DFT results

Task: estimate the rVV10 result for tungsten titanium telluride (WTiTe4) in Cm, monoclinic.
Answer: ΔE_f -0.22 eV/atom

Q: What does PBEsol give for Sr2RuCuZn6 intermetallic in C2/m, monoclinic?
A: The ΔE_f is -0.11 eV/atom.

Task: estimate the HSE06 result for RhAgCuAl5 in P3m1 (remark: doubtful: it includes the strain energy of another functional's geometry).
Answer: ΔE_f -0.38 eV/atom

Q: What does mBEEF give for Cd1 Hg4 S3 Te2 in Imm2, orthorhombic?
A: The ΔE_f is -0.26 eV/atom.

Task: estimate the HSE06 result for Ag3ZrF7 in R3m (remark: doubtful: it includes the strain energy of another functional's geometry).
Answer: ΔE_f -2.40 eV/atom

Task: estimate the MACE-MPA-0 (machine-learned potential) result for Mn4Pd4Ni intermetallic in I4/mmm, tetragonal.
Answer: ΔE_f -0.09 eV/atom

Q: What does HSE06 give for Bi1 P3 Rh4 S4 in P1, triclinic (P1 order with 42% unlike pairs)?
A: The ΔE_f is -0.78 eV/atom.

Task: estimate the MACE-MPA-0 (machine-learned potential) result for Y5Se7 in C2/m.
Answer: ΔE_f -1.89 eV/atom

Q: What does r2SCAN-L give for Li2HgGeS3Se in Cc (remark: doubtful: it includes the strain energy of another functional's geometry)?
A: The ΔE_f is -0.78 eV/atom.

Task: estimate the r2SCAN+D3(BJ)-ATM result for C18H8N4O2 in C2/m, monoclinic.
Answer: ΔE_f -0.07 eV/atom

Task: estimate the optB88-vdW result for CrFeCo4Al2 intermetallic in R-3m, rhombohedral (remark: doubtful: it includes the strain energy of another functional's geometry).
Answer: ΔE_f -0.30 eV/atom

Task: estimate the PBEsol result for Be2 Se4 Sn3 Te1 in R3m, rhombohedral.
Answer: ΔE_f -0.33 eV/atom

Q: What does HSE06 give for titanium rhodium bismuth arsenide (Ti4Rh4Bi3As) in P-43m, cubic?
A: The ΔE_f is -0.82 eV/atom.

Q: What does RPA@r2SCAN give for Cs2 F1 Nb1 O3 in I4mm, tetragonal?
A: The ΔE_f is -2.69 eV/atom.

Task: estimate the PET-OMat-S (machine-learned potential) result for cesium tribromocuprate(II) (CsCuBr3) in I4/mmm, tetragonal.
Answer: ΔE_f -1.07 eV/atom

Task: estimate the r2SCAN+D3(BJ) result for strontium uranium cadmium oxide (Sr2UCdO6) in Fm-3m, cubic.
Answer: ΔE_f -2.87 eV/atom

Q: What does PBEsol give for lithium mercury aluminum selenide (LiHg2AlSe4) in I-42m, tetragonal?
A: The ΔE_f is -0.62 eV/atom.

Task: estimate the r²SCAN result for lead tin mercury selenide (Pb3Sn2HgSe6) in C2/m, monoclinic.
Answer: ΔE_f -0.48 eV/atom

Q: What does PET-OMat-S (machine-learned potential) give for V2WMo2 in R-3m?
A: The ΔE_f is -0.11 eV/atom.

Task: estimate the LAK result for tantalum palladium silicide (TaPd3Si5) in Imm2, orthorhombic (remark: doubtful: it includes the strain energy of another functional's geometry).
Answer: ΔE_f 0.08 eV/atom

Q: What does r2SCAN+D3(BJ)+SOC give for ZrICl in P1 (P1 order) (remark: doubtful: it includes the strain energy of another functional's geometry)?
A: The ΔE_f is -1.59 eV/atom.

Task: estimate the MACE-MPA-0 (machine-learned potential) result for Zr2PtNi intermetallic in P21/m, monoclinic.
Answer: ΔE_f -0.77 eV/atom

Q: What does BEEF-vdW give for lead tin selenide (PbSn5Se6) in C2/m, monoclinic?
A: The ΔE_f is -0.48 eV/atom.

Task: estimate the r2SCAN+D3(BJ)-ATM result for lithium silver iodide (Li3AgI4) in Pc, monoclinic (remark: doubtful: it includes the strain energy of another functional's geometry).
Answer: ΔE_f -1.29 eV/atom